Compound & Space group & Method & Modulus of rigidity [GPa] & Young's modulus E [GPa] \\
\hline
cesium monosilicide & C2/c, no. 15 & r²SCAN+rVV10 & 6 & 16 \\
Bi$_{4}$Cu$_{4}$O$_{4}$S$_{5}$ & P2/m, no. 10 & r²SCAN+rVV10 & 30 & 81 \\
LaCoSb$_{2}$ & P4/nmm, no. 129 & DFT-r2SCAN & 37 & 94 \\
silver aluminum disulfide & R-3m, no. 166 & r²SCAN+rVV10 & 21 & 58 \\
CsRh$_{48}$Te$_{8}$ & P-42m, no. 111 & r²SCAN+rVV10 & 56 & 136 \\
Li$_{2}$Al$_{2}$GeTe$_{6}$ & C2, no. 5 & r²SCAN+rVV10 & 14 & 35 \\
BaLa5Hf12N18 & C2/m & DFT-r2SCAN & 141 & 342 \\
Bi$_{3}$VO$_{7}$ & P-1, no. 2 & DFT-r2SCAN & 27 & 64 \\
CuTaO$_{3}$ & R-3c, no. 167 & r²SCAN+U & 86 & 228 \\
CsAlWSi2N5 & P1 & r²SCAN+rVV10 & 22 & 54 \\
Hf$_{3}$Ni$_{3}$Sb$_{4}$ & I-43d, no. 220 & r²SCAN+rVV10 & 75 & 190 \\
K$_{15}$O$_{8}$ & F-43m, no. 216 & DFT-r2SCAN & 11 & 30 \\